Relaxed structures from a DFT study of Pb on Ge's site at the Lomer edge dislocation in Ge (Fd-3m)

They can include metastable forms and reference structures, such as a clean host or a free molecule. Learned potentials proposed many of the starting structures, and made any amorphous part.

The defect in the dipole's cell (Ge559Pb), relaxed in r2SCAN:
560
Lattice="19.962 -20.1924 -2.0262 19.9653 20.1924 1.9898 0 0 16.0607" pbc="T T T"
Ge 20.045 -18.036 -0.018
Ge 22.15 -16.591 -0.021
Ge 18.168 -16.55 -0.019
Ge 20.488 -12.271 -0.018
Ge 24.499 -12.273 -0.024
Ge 16.585 -12.21 -0.015
Ge 12.681 -12.048 0.012
Ge 26.568 -10.851 -0.025
Ge 10.644 -10.755 -0.005
Ge 18.558 -10.793 -0.016
Ge 22.497 -10.822 -0.022
Ge 14.682 -10.735 0.001
Ge 8.646 -6.768 -0.008
Ge 12.642 -6.767 -0.012
Ge 16.52 -6.603 -0.015
Ge 20.393 -6.492 -0.02
Ge 24.425 -6.457 -0.024
Ge 28.557 -6.313 -0.027
Ge 32.661 -6.314 -0.029
Ge 10.643 -5.471 -0.01
Ge 6.781 -5.261 -0.008
Ge 14.507 -5.261 -0.012
Ge 18.356 -5.053 -0.018
Ge 22.334 -5.036 -0.021
Ge 26.397 -4.963 -0.025
Ge 34.819 -4.963 -0.031
Ge 30.608 -4.783 -0.028
Ge 9.398 -1.308 -0.011
Ge 11.89 -1.309 -0.011
Ge 5.636 -0.82 -0.005
Ge 15.652 -0.819 -0.016
Ge 1.604 -0.745 -0.003
Ge 19.686 -0.745 -0.018
Ge 23.726 -0.696 -0.021
Ge 37.493 -0.694 -0.036
Ge 27.822 -0.584 -0.007
Ge 33.397 -0.583 -0.015
Ge 19.681 -19.444 1.989
Ge 22.331 -15.158 1.987
Ge 18.352 -15.133 1.99
Ge 20.39 -13.7 1.988
Ge 24.422 -13.74 1.983
Ge 16.515 -13.581 1.994
Ge 10.644 -9.416 2.001
Ge 14.673 -9.402 2.005
Ge 18.559 -9.397 1.991
Ge 22.498 -9.371 1.986
Ge 26.569 -9.348 1.982
Ge 30.608 -9.339 1.98
Ge 8.629 -8.095 2.002
Ge 12.658 -8.094 1.998
Ge 16.596 -7.963 1.998
Ge 20.488 -7.919 1.989
Ge 24.499 -7.923 1.984
Ge 28.582 -7.832 1.981
Ge 10.644 -4.168 1.996
Ge 6.869 -3.899 1.998
Ge 14.421 -3.899 1.995
Ge 18.174 -3.634 1.988
Ge 22.153 -3.602 1.987
Ge 26.262 -3.51 1.989
Ge 34.956 -3.51 1.983
Ge 30.609 -3.255 1.984
Ge 8.871 -2.594 1.997
Ge 12.417 -2.596 1.996
Ge 5.19 -2.216 2.002
Ge 16.098 -2.215 1.992
Ge 20.05 -2.151 1.989
Ge 24.069 -2.115 1.987
Ge 37.147 -2.114 1.972
Ge 28.234 -1.996 1.994
Ge 32.983 -1.996 1.987
Ge 8.274 1.971 2.001
Ge 13.016 1.971 1.994
Ge 4.104 2.112 2.005
Ge 17.187 2.113 1.99
Ge 21.208 2.156 1.987
Ge 25.157 2.216 1.984
Ge 36.062 2.217 1.973
Ge 28.835 2.598 1.981
Ge 32.384 2.597 1.981
Ge 10.644 3.239 1.998
Ge 6.301 3.495 2.001
Ge 14.987 3.495 1.994
Ge 19.102 3.601 1.99
Ge 23.084 3.642 1.987
Ge 26.833 3.903 1.986
Ge 34.385 3.903 1.982
Ge 30.61 4.17 2.036
Ge 8.62 7.825 1.999
Ge 12.672 7.824 1.997
Ge 16.754 7.919 1.993
Ge 20.766 7.921 1.989
Ge 24.668 7.982 1.983
Ge 28.573 8.144 2.006
Ge 10.645 9.332 1.998
Ge 14.684 9.341 1.995
Ge 18.755 9.369 1.992
Ge 22.694 9.4 1.985
Ge 26.571 9.456 1.998
Ge 24.735 13.589 1.982
Ge 16.831 13.735 1.993
Ge 20.861 13.701 1.989
Ge 22.897 15.138 1.986
Ge 18.919 15.157 1.99
Ge 20.044 -18.036 3.997
Ge 18.167 -16.55 3.997
Ge 22.149 -16.592 3.994
Ge 20.486 -12.273 3.996
Ge 24.498 -12.274 3.991
Ge 16.585 -12.208 4.001
Ge 12.661 -12.077 4.003
Ge 26.567 -10.852 3.989
Ge 10.644 -10.757 4.005
Ge 14.666 -10.755 4.001
Ge 18.558 -10.791 3.999
Ge 22.496 -10.824 3.992
Ge 8.646 -6.763 4.007
Ge 12.642 -6.761 4.003
Ge 16.527 -6.59 4.001
Ge 20.393 -6.491 3.996
Ge 24.423 -6.461 3.994
Ge 28.556 -6.316 3.99
Ge 32.662 -6.316 3.987
Ge 10.643 -5.467 4.005
Ge 6.78 -5.257 4.007
Ge 14.508 -5.257 4.003
Ge 18.362 -5.045 3.998
Ge 22.335 -5.036 3.995
Ge 26.394 -4.969 3.995
Ge 34.822 -4.969 3.988
Ge 30.608 -4.786 3.991
Ge 9.398 -1.308 4.005
Ge 11.891 -1.308 4.005
Ge 5.634 -0.82 4.011
Ge 15.654 -0.819 3.999
Ge 1.602 -0.746 4.013
Ge 19.687 -0.745 3.998
Ge 23.727 -0.697 3.995
Ge 37.492 -0.696 3.98
Ge 27.829 -0.564 3.991
Ge 33.39 -0.563 3.983
Ge 7.863 0.556 4.009
Ge 13.425 0.557 4.002
Ge 3.758 0.695 4.013
Ge 17.53 0.696 3.998
Ge 21.571 0.748 3.995
Ge 25.603 0.819 3.993
Ge 35.616 0.82 3.981
Ge 29.362 1.304 3.987
Ge 31.856 1.304 3.987
Ge 10.645 4.774 4.005
Ge 6.434 4.957 4.009
Ge 14.857 4.956 4.002
Ge 18.922 5.035 3.998
Ge 22.902 5.058 3.994
Ge 26.749 5.268 3.992
Ge 34.469 5.268 3.987
Ge 30.61 5.487 4.015
Ge 8.592 6.305 4.006
Ge 12.697 6.305 4.004
Ge 16.829 6.451 4.001
Ge 20.863 6.493 3.996
Ge 24.737 6.611 3.991
Ge 28.609 6.782 3.993
Ge 32.61 6.783 3.988
Ge 14.686 10.844 4.003
Ge 18.756 10.82 4
Ge 22.695 10.797 3.993
Ge 26.581 10.789 4.002
Ge 24.657 12.229 3.997
Ge 16.754 12.269 4.001
Ge 20.764 12.273 3.995
Ge 12.672 12.36 4.005
Ge 19.101 16.591 3.998
Ge 23.081 16.557 3.993
Ge 21.203 18.041 3.994
Ge 19.68 -19.443 6.005
Ge 22.331 -15.158 6.002
Ge 18.351 -15.133 6.005
Ge 20.39 -13.699 6.003
Ge 24.422 -13.74 5.999
Ge 16.515 -13.58 6.008
Ge 10.644 -9.417 6.01
Ge 14.673 -9.401 5.998
Ge 18.558 -9.397 6.007
Ge 22.496 -9.374 6
Ge 26.568 -9.35 5.997
Ge 30.608 -9.341 5.994
Ge 8.629 -8.095 6.012
Ge 12.658 -8.094 6.009
Ge 16.597 -7.963 6.003
Ge 20.488 -7.92 6.004
Ge 24.496 -7.928 5.999
Ge 28.581 -7.835 5.996
Ge 10.644 -4.168 6.014
Ge 6.869 -3.899 6.015
Ge 14.421 -3.898 6.012
Ge 18.174 -3.634 6.007
Ge 22.154 -3.602 6.002
Ge 26.267 -3.502 5.998
Ge 34.951 -3.502 5.992
Ge 30.61 -3.246 5.995
Ge 8.871 -2.594 6.014
Ge 12.417 -2.596 6.013
Ge 5.19 -2.216 6.019
Ge 16.098 -2.214 6.008
Ge 20.051 -2.151 6.006
Ge 24.07 -2.115 6.002
Ge 37.147 -2.114 5.987
Ge 28.238 -1.977 5.998
Ge 32.98 -1.977 5.991
Ge 8.273 1.972 6.016
Ge 13.016 1.971 6.009
Ge 4.103 2.113 6.02
Ge 17.188 2.113 6.006
Ge 21.209 2.156 6.003
Ge 25.159 2.217 6
Ge 36.06 2.219 5.989
Ge 28.838 2.597 5.995
Ge 32.381 2.596 5.994
Ge 10.644 3.238 6.013
Ge 6.301 3.495 6.016
Ge 14.987 3.495 6.01
Ge 19.103 3.601 6.006
Ge 23.086 3.641 6.002
Ge 26.835 3.903 5.997
Ge 34.382 3.904 5.993
Ge 30.61 4.172 5.995
Ge 8.62 7.824 6.014
Ge 12.672 7.823 6.011
Ge 16.755 7.918 6.008
Ge 20.769 7.919 6.003
Ge 24.668 7.984 5.999
Ge 28.593 8.114 5.997
Ge 10.645 9.33 6.013
Ge 14.685 9.34 6.01
Ge 18.757 9.367 6.006
Ge 22.695 9.402 6
Ge 26.587 9.436 5.998
Ge 24.727 13.602 5.999
Ge 16.832 13.731 6.011
Ge 20.86 13.701 6.004
Ge 22.891 15.146 6.002
Ge 18.918 15.157 6.006
Ge 20.045 -18.035 8.013
Ge 22.15 -16.591 8.009
Ge 18.168 -16.549 8.013
Ge 20.488 -12.272 8.011
Ge 24.499 -12.274 8.007
Ge 16.584 -12.21 8.016
Ge 12.681 -12.048 7.994
Ge 26.567 -10.852 8.005
Ge 10.644 -10.756 8.016
Ge 18.558 -10.793 8.015
Ge 22.497 -10.824 8.008
Ge 14.682 -10.735 8.002
Ge 8.646 -6.768 8.022
Ge 12.642 -6.767 8.018
Ge 16.52 -6.603 8.017
Ge 20.392 -6.493 8.011
Ge 24.422 -6.461 8.004
Ge 28.556 -6.316 8.002
Ge 32.662 -6.316 7.999
Ge 10.643 -5.471 8.02
Ge 6.782 -5.261 8.022
Ge 14.507 -5.261 8.018
Ge 18.355 -5.054 8.014
Ge 22.333 -5.037 8.01
Ge 26.394 -4.969 8.001
Ge 34.822 -4.97 7.995
Ge 30.608 -4.787 7.999
Ge 9.398 -1.308 8.021
Ge 11.891 -1.308 8.021
Ge 5.635 -0.82 8.027
Ge 15.653 -0.818 8.015
Ge 1.602 -0.744 8.029
Ge 19.688 -0.744 8.014
Ge 23.727 -0.697 8.01
Ge 37.492 -0.695 7.995
Ge 27.829 -0.564 8.007
Ge 33.39 -0.563 7.999
Ge 7.863 0.557 8.024
Ge 13.425 0.557 8.017
Ge 3.759 0.695 8.028
Ge 17.53 0.696 8.014
Ge 21.572 0.749 8.011
Ge 25.603 0.819 8.008
Ge 35.616 0.82 7.997
Ge 29.362 1.304 8.002
Ge 31.856 1.304 8.002
Ge 10.645 4.774 8.021
Ge 6.434 4.957 8.024
Ge 14.857 4.957 8.017
Ge 18.922 5.035 8.013
Ge 22.902 5.059 8.01
Ge 26.749 5.268 8.002
Ge 34.469 5.269 7.998
Ge 30.61 5.486 7.976
Ge 8.592 6.306 8.022
Ge 12.697 6.305 8.019
Ge 16.829 6.452 8.016
Ge 20.863 6.493 8.012
Ge 24.737 6.612 8.005
Ge 28.609 6.781 8.001
Ge 32.61 6.782 7.997
Ge 14.687 10.842 8.018
Ge 18.758 10.817 8.014
Ge 22.695 10.796 8.008
Ge 26.581 10.789 7.994
Ge 24.657 12.229 8.001
Ge 16.757 12.263 8.016
Ge 20.765 12.272 8.011
Ge 12.672 12.357 8.019
Ge 19.101 16.591 8.014
Ge 23.081 16.557 8.012
Ge 21.203 18.041 8.012
Ge 19.684 -19.443 10.02
Ge 22.332 -15.157 10.017
Ge 18.355 -15.13 10.02
Ge 20.392 -13.698 10.017
Ge 24.423 -13.74 10.014
Ge 16.51 -13.586 10.025
Ge 10.644 -9.422 10.025
Ge 14.663 -9.418 10.025
Ge 18.557 -9.399 10.022
Ge 22.496 -9.372 10.016
Ge 26.568 -9.348 10.012
Ge 30.608 -9.339 10.009
Ge 8.63 -8.1 10.029
Ge 12.657 -8.098 10.025
Ge 16.588 -7.974 10.025
Ge 20.486 -7.92 10.019
Ge 24.498 -7.924 10.014
Ge 28.581 -7.832 10.011
Ge 10.644 -4.17 10.028
Ge 6.87 -3.901 10.03
Ge 14.42 -3.901 10.026
Ge 18.172 -3.637 10.02
Ge 22.153 -3.602 10.017
Ge 26.262 -3.51 10.006
Ge 34.956 -3.51 10
Ge 30.609 -3.255 10.005
Ge 8.872 -2.596 10.028
Ge 12.417 -2.597 10.028
Ge 5.191 -2.217 10.033
Ge 16.097 -2.216 10.022
Ge 20.049 -2.153 10.02
Ge 24.069 -2.115 10.017
Ge 37.148 -2.114 10.002
Ge 28.234 -1.996 10.003
Ge 32.983 -1.996 9.996
Ge 8.274 1.972 10.032
Ge 13.016 1.972 10.025
Ge 4.104 2.113 10.036
Ge 17.187 2.114 10.021
Ge 21.208 2.157 10.018
Ge 25.156 2.216 10.016
Ge 36.062 2.218 10.005
Ge 28.835 2.599 10.008
Ge 32.384 2.597 10.008
Ge 10.644 3.239 10.028
Ge 6.301 3.496 10.032
Ge 14.987 3.495 10.025
Ge 19.102 3.602 10.021
Ge 23.084 3.642 10.018
Ge 26.832 3.903 10.007
Ge 34.385 3.904 10.004
Ge 30.609 4.169 9.956
Ge 8.62 7.824 10.03
Ge 12.672 7.824 10.027
Ge 16.755 7.918 10.024
Ge 20.767 7.92 10.018
Ge 24.669 7.982 10.014
Ge 28.573 8.143 9.988
Ge 10.645 9.331 10.028
Ge 14.685 9.34 10.026
Ge 18.756 9.368 10.022
Ge 22.695 9.4 10.016
Ge 26.571 9.455 9.998
Ge 24.735 13.589 10.015
Ge 16.833 13.731 10.021
Ge 20.862 13.7 10.02
Ge 22.897 15.138 10.018
Ge 18.92 15.156 10.02
Ge 30.611 5.598 11.844
Ge 20.06 -18.036 12.027
Ge 22.159 -16.591 12.024
Ge 18.19 -16.548 12.027
Ge 20.485 -12.272 12.027
Ge 24.498 -12.273 12.022
Ge 16.581 -12.212 12.031
Ge 12.652 -12.083 12.033
Ge 26.567 -10.851 12.02
Ge 10.644 -10.755 12.036
Ge 14.659 -10.762 12.032
Ge 18.555 -10.794 12.03
Ge 22.495 -10.823 12.024
Ge 8.646 -6.77 12.037
Ge 12.642 -6.768 12.034
Ge 16.52 -6.603 12.031
Ge 20.392 -6.492 12.026
Ge 24.424 -6.457 12.022
Ge 28.556 -6.313 12.018
Ge 32.661 -6.314 12.016
Ge 10.643 -5.472 12.035
Ge 6.782 -5.262 12.037
Ge 14.506 -5.262 12.033
Ge 18.356 -5.053 12.028
Ge 22.333 -5.036 12.025
Ge 26.397 -4.963 12.02
Ge 34.819 -4.963 12.013
Ge 30.608 -4.783 12.017
Ge 9.398 -1.309 12.036
Ge 11.89 -1.309 12.035
Ge 5.636 -0.821 12.041
Ge 15.652 -0.819 12.03
Ge 1.604 -0.746 12.043
Ge 19.685 -0.746 12.028
Ge 23.726 -0.696 12.025
Ge 37.493 -0.694 12.01
Ge 27.822 -0.583 12.005
Ge 33.396 -0.582 11.997
Ge 7.864 0.556 12.039
Ge 13.424 0.557 12.032
Ge 3.76 0.695 12.043
Ge 17.528 0.696 12.028
Ge 21.568 0.749 12.026
Ge 25.602 0.82 12.026
Ge 35.616 0.822 12.013
Ge 29.359 1.276 11.997
Ge 31.859 1.276 11.997
Ge 10.645 4.774 12.036
Ge 6.435 4.957 12.039
Ge 14.856 4.957 12.032
Ge 18.921 5.036 12.028
Ge 22.9 5.06 12.024
Ge 26.757 5.26 12.017
Ge 34.461 5.261 12.013
Ge 8.593 6.306 12.037
Ge 12.696 6.305 12.034
Ge 16.829 6.452 12.031
Ge 20.862 6.494 12.026
Ge 24.742 6.606 12.023
Ge 28.583 6.816 11.989
Ge 32.636 6.819 11.984
Ge 14.686 10.844 12.033
Ge 18.758 10.82 12.03
Ge 22.697 10.795 12.023
Ge 26.591 10.772 12.021
Ge 24.666 12.218 12.023
Ge 16.755 12.268 12.031
Ge 20.766 12.272 12.026
Ge 12.672 12.36 12.034
Ge 19.102 16.591 12.028
Ge 23.082 16.555 12.025
Ge 21.205 18.039 12.025
Ge 19.683 -19.443 14.034
Ge 22.333 -15.157 14.033
Ge 18.355 -15.131 14.036
Ge 20.392 -13.698 14.035
Ge 24.423 -13.739 14.03
Ge 16.511 -13.586 14.038
Ge 10.644 -9.422 14.046
Ge 14.663 -9.418 14.039
Ge 18.557 -9.398 14.037
Ge 22.497 -9.371 14.031
Ge 26.569 -9.347 14.028
Ge 30.608 -9.339 14.025
Ge 8.63 -8.099 14.046
Ge 12.657 -8.098 14.042
Ge 16.588 -7.974 14.037
Ge 20.486 -7.92 14.034
Ge 24.498 -7.923 14.029
Ge 28.581 -7.832 14.026
Ge 10.644 -4.171 14.043
Ge 6.87 -3.901 14.044
Ge 14.42 -3.901 14.041
Ge 18.172 -3.637 14.035
Ge 22.154 -3.601 14.032
Ge 26.268 -3.5 14.028
Ge 34.951 -3.5 14.022
Ge 30.61 -3.246 14.025
Ge 8.872 -2.596 14.043
Ge 12.417 -2.598 14.042
Ge 5.191 -2.217 14.048
Ge 16.097 -2.216 14.037
Ge 20.049 -2.153 14.035
Ge 24.069 -2.114 14.032
Ge 37.147 -2.113 14.017
Ge 28.238 -1.976 14.029
Ge 32.979 -1.976 14.021
Ge 8.276 1.972 14.046
Ge 13.014 1.972 14.04
Ge 17.18 2.113 14.036
Ge 21.192 2.156 14.032
Ge 25.13 2.223 14.031
Ge 36.086 2.225 14.019
Ge 28.727 2.453 14.024
Ge 32.491 2.45 14.024
Ge 10.644 3.238 14.043
Ge 6.305 3.495 14.047
Ge 14.983 3.495 14.04
Ge 19.092 3.602 14.036
Ge 23.061 3.644 14.033
Ge 26.821 3.893 14.027
Ge 34.394 3.895 14.023
Pb 30.609 4.225 14.027
Ge 8.62 7.825 14.045
Ge 12.672 7.824 14.042
Ge 16.756 7.919 14.039
Ge 20.769 7.92 14.034
Ge 24.672 7.98 14.029
Ge 28.603 8.107 14.027
Ge 10.645 9.332 14.043
Ge 14.685 9.341 14.041
Ge 18.757 9.368 14.037
Ge 22.698 9.399 14.031
Ge 26.595 9.428 14.028
Ge 24.734 13.589 14.029
Ge 16.831 13.735 14.039
Ge 20.861 13.7 14.035
Ge 22.897 15.138 14.032
Ge 18.92 15.157 14.036
Ge 4.11 2.113 14.05
Ge 13.424 0.557 16.047
Ge 17.528 0.696 16.043
Ge 21.568 0.749 16.039
Ge 25.603 0.82 16.036
Ge 35.616 0.822 16.024
Ge 14.856 4.957 16.047
Ge 18.921 5.035 16.043
Ge 22.899 5.061 16.04
Ge 26.757 5.261 16.038
Ge 34.462 5.261 16.033
Ge 12.696 6.306 16.05
Ge 16.828 6.452 16.047
Ge 20.861 6.495 16.044
Ge 24.741 6.606 16.035
Ge 14.686 10.845 16.048
Ge 18.757 10.82 16.045
Ge 22.696 10.795 16.038
Ge 26.591 10.772 16.035
Ge 24.666 12.218 16.035
Ge 16.755 12.268 16.046
Ge 20.766 12.272 16.041
Ge 12.672 12.361 16.05
Ge 19.101 16.592 16.043
Ge 23.082 16.555 16.04
Ge 21.205 18.039 16.04
Ge 7.864 0.557 16.053
Ge 3.76 0.695 16.057
Ge 29.359 1.275 16.052
Ge 31.86 1.275 16.052
Ge 10.645 4.774 16.051
Ge 6.435 4.957 16.054
Ge 8.593 6.306 16.053
Ge 28.583 6.817 16.066
Ge 32.636 6.819 16.061
Ge 30.611 5.599 16.208
